1. Pd<sub>2</sub>Ag<sub>3</sub> intermetallic (space group C2/m): MACE-MPA-0 (machine-learned potential) formation energy -0.06 eV atom⁻¹
2. Zr<sub>8</sub>AgAuIn<sub>2</sub> intermetallic (space group C2/m), (001) plane strained biaxially by +3%, remaining dimensions unchanged: PET-MAD-S 1.6 (machine-learned potential) (remark: without LO-TO splitting) top zone-centre optical mode 183 cm-1
3. silver rhodium sulfide AgRhS<sub>2</sub> (space group R-3m): PBEsol hole effective mass (harmonic mean over directions) 0.878 m_0, modulus of rigidity (Hill average) 25.41 GPa, E<sub>VRH</sub> 70.49 GPa, elastic modulus C<sub>11</sub> 136.6 GPa, elastic modulus C<sub>12</sub> 61.62 GPa
4. titanium tin oxide Ti<sub>2</sub>SnO<sub>6</sub> (space group P-31m): r²SCAN hole effective mass (harmonic mean over directions) 1.366 m_0